DFT results

| Compound | Space group | Case | Functional | Remark | Result |
|---|---|---|---|---|---|
| Ga$_{2}$Hf$_{5}$Ru$_{4}$Sc | I4/mmm | - | rev-vdW-DF2 | doubtful: it includes the strain energy of another functional's geometry | formation energy referenced to the P4/mmm phases of Sc$_{3}$Ru$_{2}$Ga and Hf$_{3}$Ru$_{2}$Ga -11.83 meV per atom |
| PdScSi | Pnma | (001) facet, 14.9-Å-thick slab | r2SCAN+SOC | - | E$_{vac}$ − E$_{F}$ 3.3 eV |